Simulation summary

At the r²SCAN level, YbPt2B (P6222) shows a Fermi-level DOS including spin-orbit effects of 1.48 per eV per atom.
At the r²SCAN level, Al2AuNb (#123) shows a Fermi-level DOS including spin-orbit effects of 0.33 per eV per atom.